[r2SCAN meta-GGA] indium gallium zinc oxide [P2/m, #10], Hf–O complex (Hf_In–O_i), Ga and Zn ordered in rows, charge +1, C1 but nearly Cs symmetry, local vibrational mode: the only one, mainly a stretch of O-O (remark: its lab check passed, but had no case like this): vibrational frequency in the harmonic approximation = 982 cm-1, harmonic frequency ω with the defect oxygen atom labeled as ¹⁸O instead of ¹⁶O = 957 cm-1, harmonic LVM frequency (¹⁸O instead of ¹⁶O on one atom 1.45 Å away from the defect oxygen) = 953 cm-1